Formula  Space group  System  Method  Remark  Result
CoAgCu₄  P4mm  (110) surface plane, 7.3 Å film  DFT-PBEsol  -  computed electronic band gap 0.00 eV
ilmenite-type ZnGeO₃  -  germanium-site gold (AuGe), 1 in 8  DFT (LDA)  -  total spin magnetic moment of the cell 1 μ_B; maximum spin magnetic moment on a single atom 0.353 μ_B
HgZnTe₂  Pna2₁  (100) surface plane, 11.5 Å film  DFT-PBEsol  -  ionisation energy 5.04 eV
Hf₂Co₁₂Si₇  P6̄  neutral vacancy on the cobalt sublattice (VCo) (11-fold site), 42-atom cell, from the pure elements  DFT-r2SCAN  doubtful: the cells may be in different spin or electronic states, so their differences needn't come from the stated change  energy of formation 0.82 eV